Calculated properties

At the DFT-PBE level, Cr8GeSi13 (space group Cm, No. 8) shows a formation energy per atom of -0.18 eV/atom.
According to DFT-r2SCAN, CuCo2BiO4 (space group C2/m, No. 12) has a formation energy per atom of -1.00 eV/atom.
At the DFT-PBEsol level, Rb2LiMnF6 (space group Fm-3m, No. 225) shows a formation energy per atom of -2.73 eV/atom.
According to DFT-PBE, TaZrN2 (space group P-6, No. 174) has a formation energy per atom of -1.31 eV/atom.
At the LAK level, RuFe (space group R-3m) (remark: not the ground state; doubtful: it includes the strain energy of another functional's geometry) shows a formation energy per atom of 0.23 eV/atom.
According to RPBE, TaCoTi (space group P3m1, No. 156) (remark: doubtful: it includes the strain energy of another functional's geometry) has a formation energy per atom of 0.07 eV/atom.
According to MACE-MPA-0 (machine-learned potential), Hf4Zr2C3N3 (space group Cm) has a formation energy per atom of -1.44 eV/atom.
At the PBE+U level, Eu2InGaO5 (space group Ima2, No. 46) shows a formation energy per atom of -2.59 eV/atom.
At the MACE-MPA-0 (machine-learned potential) level, Pb2SSe (space group P4/nmm, No. 129) (initial space group P4/nmm) (remark: doubtful: it includes the strain energy of another functional's geometry) shows a formation energy per atom of -0.55 eV/atom.
According to optB88-vdW, AuCoSn2 (space group P3m1) (remark: doubtful: it includes the strain energy of another functional's geometry) has a formation energy per atom of -0.11 eV/atom.
According to optB88-vdW, HfNiTi2Si4 (space group P4/mmm, No. 123) (remark: doubtful: it includes the strain energy of another functional's geometry) has a formation energy per atom of -0.34 eV/atom.
According to DFT-PBE, Y2CrMnO6 (space group P-6m2, No. 187) has a formation energy per atom of -2.67 eV/atom.
At the DFT-r2SCAN level, LaScGa2O6 (space group I-42m, No. 121) shows a formation energy per atom of -2.81 eV/atom.
At the PET-OMat-S (machine-learned potential) level, HfTi2Ni2Si3 (space group Pm, No. 6) shows a formation energy per atom of -0.48 eV/atom.
At the DFT (LDA) level, In2NSb (space group P-4m2, No. 115) shows a formation energy per atom of 0.08 eV/atom.
According to DFT-r2SCAN, CdHfMoO6 (space group P312, No. 149) has a formation energy per atom of -2.50 eV/atom.
According to PBE+D3(BJ), AuGaSSe (space group R3m) has a formation energy per atom of -0.09 eV/atom.
According to rev-vdW-DF2, PbTiCSe (space group P3m1) has a formation energy per atom of 0.01 eV/atom.
At the DFT (LDA) level, TiSi3O8 (space group C2, No. 5) (remark: doubtful: it includes the strain energy of another functional's geometry) shows a formation energy per atom of -3.14 eV/atom.
In the lab, PbTiO3 (P4mm) shows a formation enthalpy of -1198.7 kJ/mol (macedonite, 298.15 K). At the DFT-PBEsol level, tetragonal lead(II) titanate (space group P4mm, No. 99) (remark: doubtful: it relaxed to a cell whose proportions differ from the given one's by over 8%) shows a formation energy per atom of -2.36 eV/atom.
At the PET-OMAD-S (machine-learned potential) level, In4S5Se (space group C2) shows a formation energy per atom of -0.55 eV/atom.
In the lab, CdO (monteponite, Fm-3m) shows a formation enthalpy of -61.7 kcal/mol (298 K). At the DFT-PBEsol level, cadmium monoxide (CdO) (space group F-43m, No. 216) shows a formation energy per atom of -1.01 eV/atom.
According to DFT-r2SCAN, Ba2BiPbS6 (space group C2/m, No. 12) has a formation energy per atom of -1.05 eV/atom.
According to SCAN, Ta2MoSi6 (space group I4/mmm, No. 139) (remark: doubtful: it includes the strain energy of another functional's geometry) has a formation energy per atom of -0.37 eV/atom.